DFT results

F substituting for N complexed with Ca substituting for Ga (FN–CaGa) in GaN (gallium nitride) (defect charge of -1) was studied in r2SCAN (remark: such values missed their lab check), where its N 1s binding energy shift relative to defect-free bulk in the initial-state approximation (single atom 3.5 Å from the defect centre) equals -0.38 eV and its N 1s binding energy shift relative to defect-free bulk in the initial-state approximation (single atom 3.7 Å from the defect centre) equals -0.61 eV.